Within DD-PBE0 on r2SCAN geometries, amorphous Ta₂O₅ with one added Mg atom (charge q = +2, E_F − E_VBM = E_g/2, mean of the per-cell minimum-energy sites) (remark: not checked against measurements; a learned potential made the glass) is found to have a solution energy relative to an isolated Mg atom of -6.38 eV.

Within RPBE on rescaled r2SCAN geometries, Cl trapped at a vacancy of Al in CoAl (space group Pm-3m) (Cl next to 8 Co and 1 Al, including the vacancy's formation, Cl taken from Cl2 gas, removed Al referred to the pure element) (remark: not checked against measurements; run without spin, though r2SCAN would give the crystal moments) is found to have an energy of solution ΔE_sol (ZPE not included) of 5.04 eV and a solution energy E_sol with r²SCAN ZPE of 5.06 eV.

One H2O molecule in La₂O₃ in the amorphous state (lowest-energy solute site in one amorphous cell, centred 2.48 Å from the nearest atom of the solute-free host, minimum solute–host separation r(H–O) = 1.47 Å) was studied in PBE0-D3(BJ) on r2SCAN+rVV10 geometries (remark: not checked against measurements; a learned potential made the glass; for the intact gas, which may also react with the glass; a structure isn't fully relaxed), where its binding energy of the dissolved species in the host (free gas as zero, negative if bound) equals -1.22 eV.

Within r2SCAN on r2SCAN+rVV10 geometries, one CO molecule in densified a-SiO₂ (lowest-energy solute site in one amorphous cell, centred 2.78 Å from the nearest atom of the solute-free host, minimum solute–host separation r(C–O) = 2.68 Å) (remark: not checked against measurements; the glass is a bond-switching model) is found to have a binding energy of the dissolved species in the host (free gas as zero, negative if bound) of 0.28 eV.

Within HSE06 on r2SCAN geometries, gallium interstitial in hydrogenated SiCN glass, 39 at.% hydrogen (charge q = +3, E_F − E_VBM = E_g/2, mean of the per-cell minimum-energy sites) (remark: not checked against measurements; the glass is a bond-switching model; the glass settled further in some cells) is found to have a solution energy relative to an isolated Ga atom of 3.24 eV.

amorphous Ta₂O₅ with one added Mo atom (charge q = +3, E_F − E_VBM = E_g/2, mean of the per-cell minimum-energy sites) was studied in r2SCAN+rVV10 on r2SCAN geometries (remark: not checked against measurements; a learned potential made the glass), where its solution energy relative to bulk Mo equals -1.00 eV and its solution energy relative to an isolated Mo atom equals -6.98 eV.

Substitutional Ti on the Mo site in MoSi₂ (space group I4/mmm, tetragonal) (chemical-potential range limited by precipitation of the pure elements or by vacancies forming spontaneously, without other compounds as competing phases) was studied in optB86b-vdW on r2SCAN geometries (remark: not checked against measurements; may not be converged with the cell's size), where its heat of solution of bulk titanium at the Mo-rich limit equals 0.23 eV and its heat of solution of bulk titanium at the Si-rich limit equals -1.15 eV.

Within r2SCAN+rVV10, one triplet O2 molecule in phosphosilicate glass with one P to eight Si (modelled as Si32P4O74) (at one cell's lowest site, centred 3.09 Å from the nearest atom of the undisturbed glass, closest contact O to O 3.09 Å) (remark: not checked against measurements; the glass is a bond-switching model; the search can miss sites where the gas takes an electron or reacts) is found to have a binding energy of the dissolved species in the host (free gas as zero, negative if bound) of -0.31 eV and a vibrational zero-point contribution to the solution energy E_sol of 0.02 eV.

One triplet O2 molecule in organosilicate glass (SiCOH) with CH3/Si = 2/3 (Si₂₇C₁₈O₄₅H₅₄ model) (lowest-energy solute site in one amorphous cell, centred 2.62 Å from the nearest atom of the solute-free host, minimum solute–host separation r(O–H) = 2.61 Å) was studied in rev-vdW-DF2 on r2SCAN+rVV10 geometries (remark: not checked against measurements; the glass is a bond-switching model; the search can miss sites where the gas takes an electron or reacts), where its binding energy of the dissolved species in the host (free gas as zero, negative if bound) equals -0.17 eV.

Within RPBE on r2SCAN geometries, amorphous Ta₅₀N₃₂O₁₈ with one added Mg atom (relaxed from the largest voids, site-averaged) (remark: not checked against measurements; a learned potential made the glass; the glass settled further at some sites) is found to have a solution energy relative to bulk Mg of -0.82 eV.

Substitutional Ru on the Ti site in TiTaN₂ (space group I4₁/amd, tetragonal) (alloy with ordered site occupancies) was studied in RPBE on r2SCAN geometries (remark: not checked against measurements), where its Ru impurity formation energy, referenced to bulk Ru and bulk Ti equals 4.43 eV.

The Cu interstitial in WSi₂ (space group I4/mmm, tetragonal) was studied in optB86b-vdW on r2SCAN geometries (remark: not checked against measurements; may not be converged with the cell's size), where its solution energy of Cu relative to bulk Cu equals 3.34 eV.

Within PBE0-D3(BJ) on r2SCAN+rVV10 geometries, one CH4 molecule in amorphous hydrogenated silicon carbide (a-SiC:H) containing 42 at.% hydrogen (Si₄₀C₄₄H₆₀ model) (most favorable site in one cell, center to nearest glass atom 2.2 Å before insertion, shortest contact after insertion 1.89 Å for H–H) (remark: not checked against measurements; the glass is a bond-switching model) is found to have a binding energy of the dissolved species in the host (free gas as zero, negative if bound) of 0.01 eV.

Within optB86b-vdW on r2SCAN geometries, substitutional Si on the Ti site in Ti₂N (space group P4₂/mnm, tetragonal) (chemical-potential range limited by precipitation of the pure elements or by vacancies forming spontaneously, without other compounds as competing phases) (remark: not checked against measurements) is found to have a heat of solution of bulk silicon at the Ti-rich limit of 3.11 eV and a heat of solution of bulk silicon at the N-rich limit of 0.93 eV.

Within rev-vdW-DF2 on r2SCAN+rVV10 geometries, one He atom in AlN in the amorphous state (lowest-energy solute site in one amorphous cell, centred 2.28 Å from the nearest atom of the solute-free host, minimum solute–host separation r(He–Al) = 2.32 Å) (remark: not checked against measurements; a learned potential made the glass) is found to have a binding energy of the dissolved species in the host (free gas as zero, negative if bound) of 0.63 eV.

Within PBEsol on r2SCAN geometries, an extra Bi atom in amorphous W2N (relaxed from the largest voids, mean over sites) (remark: not checked against measurements; a learned potential made the glass) is found to have a solution energy relative to bulk Bi of 1.53 eV.